DFT results

[PBEsol on HSE06 geometries] baddeleyite-type hafnium oxide, fluorine atom occupying an oxygen lattice site neighboring a magnesium atom occupying a hafnium lattice site, charge 0, spin 1/2, on the O site with 3 Hf at a mean 2.08 Å, about C1 symmetry, nucleus: O with 3 Hf at 2.03 to 2.16 Å, 2.88 Å from the atom with the most spin (remark: this charge is never the stable one): a_iso(¹⁷O) = -2.97 MHz, anisotropic ¹⁷O hyperfine coupling constant b (A∥ = a + 2b) = -8.22 MHz, ¹⁷O nuclear quadrupole coupling e²Qq/h = -1.00 MHz, local spin population from Voronoi analysis = 0.051 electrons
[HSE06 ΔSCF on r2SCAN+rVV10 geometries] hydroxylated α-Al2O3(0001) slab carrying 15.3 bridging OH groups per square nanometer of surface, surface O atom (bonded to 2 Al, and to Al of the adsorbate; 0.1 Å below the adsorbate-free surface's top heavy atom; one of 2 alike) beside the adsorbed product of the step O-H* + O-AlMe2* → (O)2AlMe* + CH4 (earlier: AlMe3 monomer binds at O-H and loses Me as CH4), surface coverage 0.73 nm⁻² (remark: its lab check passed, but had no case like this; the product may have lower forms): EB(O 1s) (adsorbate-free surface E_vac = 0, calibrated to one experimental line) = 533.98 eV, O 1s chemical shift referenced to the substrate's own O 1s line = -0.17 eV
[ωB97M-V//ωB97X-D3(BJ)] gas-phase abstraction Rh(EtCp)(cod) + CH3 → Rh(cyclo[C(CH2CH2)CHCHCHCH])(cod) + CH4, cod: 1,5-cyclooctadiene (remark: this method missed its lab check on transition metals' reaction enthalpies): enthalpy of reaction at 298 K = -15.3 kJ mol⁻¹, reaction Gibbs energy ΔrG at 100 °C and 1 bar = -16.4 kJ mol⁻¹, reaction Gibbs energy ΔrG at 200 °C and 1 bar = -16.7 kJ mol⁻¹, reaction Gibbs energy ΔrG at 300 °C and 1 bar = -17.0 kJ mol⁻¹, reaction Gibbs energy ΔrG at 400 °C and 1 bar = -17.3 kJ mol⁻¹
[DD-PBE0 on HSE06 geometries] 4H-SiC (P63mc), As on Si's site next to Sc on Si's site, 4H polytype, charge +1, spin 1/2, on the hexagonal site of Si and the quasi-cubic site of Si, about Cs symmetry, nucleus: Si with 4 C at 1.87 to 1.89 Å, 4.5 Å from the atom with the most spin, mean of 2 alike (remark: the isotropic part lacks core polarization): ²⁹Si a_iso = -5.45 MHz, ²⁹Si anisotropic HFCC A_aniso (A∥ = A_iso + 2A_aniso) = -2.58 MHz
[r2SCAN ΔSCF on r2SCAN+rVV10 geometries] hydroxylated hexagonal La2O3(0001) (10.0 OH/nm²), C atom (in C2H6In; bonded to 3 H and In; one of 2 alike) of the adsorbed product of the step O-H* + InMe3 → O-InMe2* + CH4, surface coverage 0.83 nm⁻² (remark: its lab check passed, but had no case like this; one of several forms of this termination; the surface is metastable, as it has a lower form; the product may have lower forms; a little less sure, as it converged slowly): EB(C 1s) (adsorbate-free surface E_vac = 0, calibrated to one experimental line) = 288.00 eV
[hybrid DFT (HSE06)] O vacancy with added H and OH near the interface of GeO2 on Ge(001), distance from interface 1 into the amorphous GeO2: 0.4 Å (remark: one site in one model; this method missed its lab check): A_iso(73Ge) of the atom with the highest spin population, q = +1 = -144.4 MHz
[RPBE//rev-vdW-DF2] splitting of surface-bound SiH2N(C(CH3)(NCH3))(CH3) into surface-bound SiHN(C(CH3)(NCH3))(CH3) and one hydrogen adatom on the CoSi2(110) face terminated by both cobalt and silicon (remark: not checked against measurements): reaction energy E_rxn, non-interacting separate adsorbates = 0.05 eV
[DFT (r2SCAN)] a-GaZnO (Ga:Zn = 1:1), O atom (bonded to 2 Ga and 1 Zn; 3.49 Å from the defect) at interstitial H (charge +1; as a hydroxyl; nearest metals Ga at 2.4 Å, Ga at 2.5 Å, Zn at 2.8 Å, Zn at 2.8 Å and Ga at 3.0 Å) (remark: such values missed their lab check; a learned potential made the glass): ¹⁷O quadrupole coupling constant (C_Q) = 5.47 MHz, EFG tensor asymmetry = 0.23
[PBE0-D4//rev-vdW-DF2] gaseous MgC12H20N2 in the saturated vapor over solid Mg2(C8H11N2)2(tBu)2 (C8H11N2 has SMILES CC(C)N=Cc1ccc[n-]1), molecular solid crystallizing in P-1, primitive cell containing 1 formula unit (remark: the same calculation in rev-vdW-DF2 missed its lab check on differences between like compounds; melting and decomposition are ignored; this method overstates metal-organics' vapor pressures, on average over tenfold): mole fraction in the saturated vapor at a total pressure of 1 Torr = 0.27
[DFT (PBEsol)] In_4 cluster supported on bare rutile TiO2(110), putative global minimum, unreacted with the surface (remark: the same calculation in r2SCAN+rVV10 missed its lab check; a larger cell may hold a lower, longer shape; depends on the slab's thickness): energy released per atom when isolated adatoms aggregate into the cluster (positive if exothermic) = -0.37 eV, average binding energy per atom of the supported cluster, free-atom reference (positive = bound) = 2.32 eV, binding energy relative to separate adsorbed clusters of 2 and 2 atoms (positive if bound) = -0.69 eV
[rev-vdW-DF2] SiHCl3* → SiHCl2* + Cl* on the Si-terminated tetragonal WSi2(112) surface with 9.6 CO/nm² preadsorbed, simulation cell of 1.24 nm² in the surface plane (remark: this method missed its lab check on clean surfaces' barriers; the layer has a lower arrangement that the search missed; the surface itself rearranges; counts from the reactant's rearranged layer; the top may be too high, as its layer is in a higher form than the reactant's; the search may have missed a lower arrangement of the layer; may include a further rebuilding of the surface; the layer is metastable; it binds differently on the clean surface): difference in gas-referenced transition-state energy between the covered and clean surfaces (covered − clean) = 0.65 eV
[r2SCAN on HSE06 geometries] beta-gallium oxide (C2/m), beryllium atom occupying a gallium lattice site neighboring a silicon atom occupying a gallium lattice site, charge +1, spin 1/2, on the Ga site with 4 O at a mean 1.84 Å and the Ga site with 4 O at a mean 1.84 Å, about Cs symmetry, nucleus: Be with 3 O at 1.60 to 1.64 Å, part of the defect, 2.04 Å from the atom with the most spin: isotropic hyperfine coupling constant for ⁹Be = 2.12 MHz, axial hyperfine constant (A∥ − a_iso)/2 of the ⁹Be nucleus = -0.80 MHz, e²qQ/h (⁹Be) = 1.38 MHz, local spin population from Voronoi analysis = -0.008 electrons
[LAK on r2SCAN geometries] amorphous In-Ga-Zn oxide (In:Ga:Zn = 2:3:1), O atom (bonded to 3 Ga; 2.92 Å from the defect) at interstitial H (charge +1; as a hydroxyl; nearest metals Ga at 2.4 Å, Ga at 2.6 Å, In at 2.7 Å, Ga at 2.8 Å and Ga at 3.0 Å) (remark: such values missed their lab check; a learned potential made the glass; the sign means little, as η is near 1): ¹⁷O quadrupole coupling constant (C_Q) = 3.29 MHz
[hybrid DFT (HSE06)] alpha-quartz germanium dioxide, nitrogen atom occupying an oxygen lattice site neighboring an yttrium atom occupying a germanium lattice site, ground-state structure at each charge state q (remark: the pair may not be bound; its two charges lie on unlike sites or axes; not checked against measurements): (1-/0) CTL above the VBM = 3.53 eV, dε(0/-1)/dP, referenced to the VBM = 23 meV/GPa, d(EC − ET)/dp, 0/-1 level = 33 meV/GPa
[HSE06//r2SCAN+rVV10] rearranged, initially bare monoclinic ZrO2(001) surface in which 5.6 O atoms per nm² have each been replaced by 2 F, lateral cell area of 1.07 nm²: shift of the vacuum level from the unmodified surface, relative to the potential deep in the slab = 0.84 eV
[PBEsol + Kubo-Greenwood] Al3Ti (titanium trialuminide) (I4/mmm), chemical (antisite) disorder, D0₂₂, LRO parameter 0.50 (1 = perfect order, 0 = random), FM starting configuration, no lattice vibrations, orientation-averaged, spin channels conducting in parallel (remark: not checked against measurements; spin mixing could raise it; a cell changed shape, which a film might not allow; relaxed without spin): residual electrical resistivity = 145 μΩ·cm